Calculated properties

formula & system & method & remark & result \\
\hline
bilayer of GaSe-type GaInS2 (S-Ga-In-S from the bottom) on SnS2 midway between AbC AccA and AbC BaaB stacking & stacking notation starts at the bottom, capitals mark anions, common in-plane lattice imposed on the layers & rev-vdW-DF2 & not checked against measurements & energy relative to AbC AccA stacking 17.48 meV per unit cell; interlayer distance between facing atomic planes 3.145 Å; potential step (top vacuum minus bottom vacuum) -309.4 mV \\
bilayer of GaSe-type GaInS2 (S-In-Ga-S from the bottom) on SnSe2 midway between AbC AccA and AbC BaaB stacking & stacking notation starts at the bottom, capitals mark anions, common in-plane lattice imposed on the layers & rev-vdW-DF2 & not checked against measurements; sensitive to the choice of valence shells & energy relative to AbC AccA stacking 17.01 meV per unit cell; interlayer distance between facing atomic planes 3.150 Å \\
bilayer of GaSe-type GaInSe2 (Se-In-Ga-Se from the bottom) on ZrSe2 with its upper layer shifted 5/12 of the cell's long diagonal from AbC CbbC stacking & stacking letters from the bottom up, uppercase anions and lowercase cations, common strained lattice, AbC AccA at a shift of 1/3 & r²SCAN+rVV10 & not checked against measurements & energy relative to AbC AccA stacking 9.98 meV per unit cell; interlayer distance between facing atomic planes 3.203 Å; potential step (top vacuum minus bottom vacuum) 327.0 mV \\